Simulation summary

r2SCAN meta-GGA gives Mn2Ru3Al4 (space group P-3m1) a magnetic moment of 0.00 μB per atom. r²SCAN+rVV10 gives RbNdSe2 (space group R-3m) (remark: 4f moments left out) a magnetic moment of 0.00 μB per atom. r2SCAN meta-GGA predicts that Sc16Ge15MoO56 (space group C2/m) (remark: the magnetic order is undecided) has a magnetic moment of 0.02 μB per atom. r2SCAN meta-GGA predicts that Hf2TcRh (space group P4/mmm) has a magnetic moment of 0.00 μB per atom. r2SCAN meta-GGA predicts that Ca2Ni7ZnP3 (space group I-4m2) (remark: the magnetic order is undecided) has a magnetic moment of 0.00 μB per atom. r²SCAN+D4 gives TaNbW2S8 (space group Pmm2) a magnetic moment of 0.00 μB per atom. r2SCAN meta-GGA gives Rh2P (space group Fm-3m) a magnetic moment of 0.00 μB per atom. HSEsol predicts that Mg4RuIn8Sn3As16 (space group I-4m2) has a magnetic moment of 0.00 μB per atom. HSE06+D3 predicts that Rb2PbO3 (space group Cmc21) has a magnetic moment of 0.00 μB per atom. OFR2 gives L12 Pd3Au a magnetic moment of 0.00 μB per atom. vdW-DF3-opt2 gives In2SnTe (space group I-42d) a magnetic moment of 0.00 μB per atom. r²SCAN+rVV10 gives CaEu2Zn (space group P4/mmm) a magnetic moment of 0.00 μB per atom. r2SCAN meta-GGA gives CaPrAlO4 (space group Cmcm) (remark: 4f moments left out) a magnetic moment of 0.00 μB per atom. r2SCAN meta-GGA gives Sr24V15O60(AsO4) (space group R3m) a magnetic moment of 0.00 μB per atom. r2SCAN meta-GGA gives Ir3Zn (space group R-3m) a magnetic moment of 0.00 μB per atom. HSE06 hybrid DFT gives Bi24V2O41 (space group P222) a magnetic moment of 0.00 μB per atom. r2SCAN meta-GGA predicts that Cd5ZnO6 (space group C2/m) has a magnetic moment of 0.00 μB per atom. r2SCAN meta-GGA gives In4Si2O8(OH)F3 (space group Pc) a magnetic moment of 0.00 μB per atom. r²SCAN+rVV10 predicts that BiCuTe2 (space group P3m1) has a magnetic moment of 0.00 μB per atom. r²SCANh predicts that Ag2InGaTe4 (space group I-4) has a magnetic moment of 0.00 μB per atom. r²SCAN+U gives GdCuO2 (space group R-3m) a magnetic moment of 0.00 μB per atom. r2SCAN meta-GGA gives ScTi2O5 (space group C2/c) (remark: the magnetic order is undecided) a magnetic moment of 0.12 μB per atom. r2SCAN meta-GGA predicts that Sr2Ca2Al15 (space group R-3m) has a magnetic moment of 0.00 μB per atom. r2SCAN meta-GGA gives V5Ge3 (space group I4/mcm) a magnetic moment of 0.00 μB per atom. HSE06 hybrid DFT predicts that CdAlSbTe (space group R3m) has a magnetic moment of 0.00 μB per atom. r2SCAN meta-GGA gives PuIn3 (space group Pm-3m) a magnetic moment of 0.00 μB per atom. r²SCAN+rVV10 gives La3MgO (space group Pm-3m) a magnetic moment of 0.00 μB per atom. r2SCAN meta-GGA gives Tl2HgSnSe4 (space group I-42m) a magnetic moment of 0.00 μB per atom. r2SCAN meta-GGA gives Sc7Ga2Te2 (space group Imm2) a magnetic moment of 0.00 μB per atom. HSE06 hybrid DFT gives SmVO4 (space group I41/amd) (remark: 4f moments left out) a magnetic moment of 0.00 μB per atom. HSE06 hybrid DFT gives trirutile V2WO6 a magnetic moment of 0.00 μB per atom. r2SCAN meta-GGA gives Au2InGaO4 (space group P-3m1) a magnetic moment of 0.00 μB per atom.